- gaseous NiI, name: nickel monoiodide: CCSD(T)//ωB97X-D3(BJ) (remark: not checked against measurements; a ground state's spin is unsure; probably a little low, as the bonds to iodine come out too short) vertical detachment energy (VDE) of the anion 1.48 eV
- gaseous IrCp(CO)(PMe3), name: carbonyl(cyclopentadienyl)(trimethylphosphine)iridium: r2SCAN-D4//ωB97X-D3(BJ) (remark: not checked against measurements; the ion is at best metastable) vertical detachment energy (VDE) of the anion 0.80 eV
- gaseous BCl2(NH2), name: aminodichloroborane: ωB97M-V//ωB97X-D3(BJ) (remark: not checked against measurements; the ion is at best metastable) vertical detachment energy (VDE) of the anion 0.64 eV
- gaseous CdO, name: cadmium monoxide: ωB97M-V//ωB97X-D3(BJ) (remark: not checked against measurements) vertical detachment energy (VDE) of the anion 1.87 eV
- gaseous NiCl, name: nickel monochloride: ωB97M-V//ωB97X-D3(BJ) (remark: not checked against measurements; the double hybrid and the other functionals disagree; a ground state's spin is unsure; not a one-electron transition, so may not be a spectrum's first strong band) vertical detachment energy (VDE) of the anion 1.54 eV
- gaseous MoOCl(NH2), name: amidochlorooxomolybdenum: PBE0-D3(BJ)//ωB97X-D3(BJ) (remark: not checked against measurements) vertical detachment energy (VDE) of the anion 1.46 eV
- gaseous TeOCl, name: chlorooxotellurium: r2SCAN-D4//ωB97X-D3(BJ) (remark: not checked against measurements; a ground state's spin is unsure) vertical detachment energy (VDE) of the anion 2.10 eV
- gaseous Re(NMe2), name: (dimethylamido)rhenium: r2SCAN-D4//ωB97X-D3(BJ) (remark: not checked against measurements; includes a large, rough spin-orbit shift) vertical detachment energy (VDE) of the anion 0.73 eV
- gaseous BCl(PH3), name: chloro(phosphine)boron: r2SCAN-D4//ωB97X-D3(BJ) (remark: not checked against measurements) E(neutral) − E(anion) at the rearranged anion geometry 0.94 eV
- gaseous WCp(CO)(NO), name: carbonyl(cyclopentadienyl)(nitrosyl)tungsten: B2GP-PLYP-D3(BJ)//ωB97X-D3(BJ) (remark: not checked against measurements; spin-contaminated) vertical detachment energy (VDE) of the anion 2.24 eV
- gaseous CF2, name: difluorocarbene: PBE0-D3(BJ)//ωB97X-D3(BJ) (remark: not checked against measurements) vertical detachment energy (VDE) of the anion 0.96 eV
- gaseous Cu(acac)(NCMe), name: (acetonitrile)(acetylacetonato)copper: B2GP-PLYP-D3(BJ)//ωB97X-D3(BJ) (remark: not checked against measurements; the ion is at best metastable) vertical detachment energy (VDE) of the anion 0.92 eV
- gaseous GeMe2, name: dimethylgermanium: PBE0-D3(BJ)//ωB97X-D3(BJ) (remark: not checked against measurements) vertical detachment energy (VDE) of the anion 0.61 eV
- gaseous LaCp, name: (cyclopentadienyl)lanthanum: B2GP-PLYP-D3(BJ)//ωB97X-D3(BJ) (remark: not checked against measurements; spin-contaminated) vertical detachment energy (VDE) of the anion 0.53 eV
- gaseous CHCl2I, name: dichloroiodomethane: B2GP-PLYP-D3(BJ)//ωB97X-D3(BJ) (remark: not checked against measurements; not a one-electron transition, so may not be a spectrum's first strong band) vertical detachment energy of the anion (weakly bound fragments) 3.35 eV
- gaseous AlMe3(OMe2), name: (dimethyl ether)trimethylaluminium: ωB97M-V//ωB97X-D3(BJ) (remark: not checked against measurements; spin-contaminated) vertical detachment energy of the anion (weakly bound fragments) 4.15 eV